Calculated properties

According to MACE-MPA-0 (machine-learned potential), Pd3Co5Si8 (Cm) (uniaxial strain ∥ [100]: +1%) has an atomic volume of 12.8 Å³ per atom.